Simulation summary

compound & case & method & remark & total electron-impact ionization cross section at 10 eV [Å²] & total electron-impact ionization cross section at 12 eV [Å²] & total electron-impact ionization cross section at 15 eV [Å²] & total electron-impact ionization cross section at 20 eV [Å²] & total electron-impact ionization cross section at 30 eV [Å²] & total electron-impact ionization cross section at 50 eV [Å²] \\
\hline
gaseous PH2(tBu) & name: (tert-butyl)phosphine & binary-encounter-Bethe (BEB) theory on Hartree-Fock orbitals with an ωB97M-V threshold & not checked against measurements & 0.166 & 0.622 & 1.94 & 5.30 & 10.2 & 14.1 \\